Simulation summary

With rev-vdW-DF2, we obtain for PH3 on the Al/Ru-terminated (110) surface of RuAl (remark: some starts fell apart, so it may be short-lived) a nearest surface Ru distance from adsorbate P of 2.30 angstrom and a d_P–H of the adsorbed species of 1.43 angstrom.